Simulation summary

LaScWO6 (space group No. 149) was studied in DFT (PBEsol) (remark: doubtful), where its directional harmonic mean hole mass ⟨1/m_h*⟩⁻¹ equals 2.087 m0.

Within DFT (r2SCAN), PbZn6Te7 (space group No. 160) (on the lattice of CdZn6Te7) is found to have a directional harmonic mean hole mass ⟨1/m_h*⟩⁻¹ of 0.527 m0.

KAgTlAlS4 (space group I-4) was studied in LMBJ, where its directional harmonic mean hole mass ⟨1/m_h*⟩⁻¹ equals 1.861 m0.

Within rev-vdW-DF2, C6H6AlIO2 (space group No. 2) (remark: doubtful) is found to have a directional harmonic mean hole mass ⟨1/m_h*⟩⁻¹ of 2.610 m0.

Within optB88-vdW, KLiSn4I10 (space group No. 97) is found to have a directional harmonic mean hole mass ⟨1/m_h*⟩⁻¹ of 1.056 m0.

A sheet of PbI2 (+1% biaxial strain in its plane) was studied in WC, where its directional harmonic mean hole mass ⟨1/m_h*⟩⁻¹ equals 1.207 m0, its E_strained − E_unstrained equals 0.670 meV per atom and its average in-plane stress σ_2D (+ tensile, − compressive) equals 0.180 N/m.

NaCoCl3 (space group No. 36) was studied in rev-vdW-DF2, where its directional harmonic mean hole mass ⟨1/m_h*⟩⁻¹ equals 3.230 m0 and its largest on-site spin moment equals 2.430 Bohr magnetons.

Within rSCAN, PbZnTe2 (space group No. 160) (-2% biaxial strain in the (0001) plane) is found to have a directional harmonic mean hole mass ⟨1/m_h*⟩⁻¹ of 0.414 m0.